Computed values

fcc cerium metal, (311) facet
functional: r2SCAN meta-GGA
E_vac − E_F: 3.3 eV
lab value: Ce (fcc, Fm-3m): work function 2.9 eV

Re5 W1 Zr3 [R-3], (01-12) facet
functional: r2SCAN meta-GGA
E_vac − E_F: 4.3 eV

Fe4 La1 P2 [P4_2/mnm], (211) facet
functional: r2SCAN meta-GGA
E_vac − E_F: 3.6 eV

Co2B [I4/mcm], (101) surface
functional: r2SCAN meta-GGA
E_vac − E_F: 4.4 eV

FeSi-type RhSn, (201) facet
functional: r2SCAN meta-GGA
E_vac − E_F: 4.6 eV

Ga1 Mg1 Rh2 [P6_3/mmc], (10-10) facet
functional: r2SCAN meta-GGA
E_vac − E_F: 4.2 eV

Al6 Be3 Co2 Th1 [P6/mmm], (20-21) facet, spin polarization neglected
functional: r2SCAN meta-GGA
E_vac − E_F: 4.4 eV

Ba3Pt2Bi7 [P2/m], (20-1) surface
functional: r2SCAN+rVV10
E_vac − E_F: 3.5 eV

Ca1 F1 O3 Sc2 [Cmcm], (023) facet
functional: DFT (PBEsol)
E_vac − E_F: 3.4 eV

CsCu6 [P-3m1], (0001) surface
functional: r2SCAN+rVV10
E_vac − E_F: 2.1 eV

Cu1 Ga2 Mg1 [Cmcm], (010) facet
functional: r2SCAN meta-GGA
E_vac − E_F: 3.8 eV

Al4 Cu1 Ti5 [P4/m], (211) facet
functional: r2SCAN meta-GGA
E_vac − E_F: 4.3 eV